First-principles data

[DFT (PBE)] MnFe2Pd (space group P-6m2, no. 187), with the lattice vectors of MnFe2Co: average nearest-neighbor distance ⟨d_NN⟩ = 2.365 Å, average distance from the Pd site to its 12 nearest neighbors = 2.529 Å
[PBE+U] nickel chloride, 2D sheet, biaxial strain ε_∥ = -1.2%: maximum spin magnetic moment on a single atom = 1.692 Bohr magnetons, energy relative to the unstrained structure = 2.064 meV atom⁻¹, mean normal membrane stress (tension positive) = -0.782 N/m
[DFT (PBEsol)] tin dioxide (space group P42/nmc, no. 137): wavenumber of the lowest-lying optical phonon at the Brillouin zone centre (negative if imaginary) = -29.97 cm^-1
[DFT (PBEsol)] Li7VO6 (space group R3, no. 146): calculated min. direct gap = 1.837 eV